Formula	Case	Theory	Remark	Adsorption energy before reaction (negative if bound) [eV]	Reaction energy (from the separated reactants to the product) [eV]
H-covered Si(001)-2×1 with unrebonded SB steps	reaction SiCl2(g) + H* → SiHCl2* (insertion in a surface bond) at a surface Si atom at a step's edge, 4.73 nm² cell	r²SCAN+rVV10	not checked against measurements	-0.51	-1.75